Calculated properties

| Formula | Case | Method | Remark | Shortest bond length Al-O [Å] | Longest bond length Al-O [Å] | Bond length Al-F [Å] | Bond length Al-O (to the adsorbate) [Å] |
|---|---|---|---|---|---|---|---|
| amorphous Al₂O₃ with a surface fluorine density of 7.2 nm⁻² | surface Al atom (bonded to 4 O and F, and to O of the adsorbate; 1.8 Å below the adsorbate-free surface's top heavy atom) beside intact adsorbed H2O2, coverage 0.90 per nm² | r2SCAN+rVV10 | one small patch, and a learned potential made the glass; the surface is metastable, as it has a lower form; a bond of the surface opens | 1.82 | 2.08 | 1.83 | 1.95 |